CuAlC$_{2}$O$_{6}$ (space group R$\bar{3}$), +1.5% biaxial strain in the (0001) plane, other dimensions held by PBEsol => theoretical minimum direct band gap 1.496 eV
ScTaO$_{4}$ (space group Cmc2$_{1}$), +2% biaxial strain in the (001) plane by PBEsol => largest Sc–ligand distance in the first coordination shell 2.583 angstrom, strain perpendicular to the (001) plane -1.034 %